Within HSE06, a Ga–N defect pair (Ga$_\text{Zr}$–N$_\text{O}$) in monoclinic zirconium oxide (P2$_1$/c) (charge +1, spin 1/2, on the O site with 3 Zr at a mean 2.09 Å, about C1 symmetry, nucleus: Zr with 7 O at 2.01 to 2.38 Å and 1 N at 2.95 Å, 2.95 Å from the atom with the most spin) (remark: this charge is never the stable one) is found to have an e²qQ/h (⁹¹Zr) of -38.8 MHz, a η of 0.33, a Voronoi spin population of the atom of 0.005 electrons, a s-projected spin magnetization within the atom's PAW sphere of 0.001 electrons, an atomic p spin population ρ$_p$ (PAW sphere) of 0.001 electrons and a N$_d$↑ − N$_d$↓ in the atom's PAW sphere of 0.002 electrons.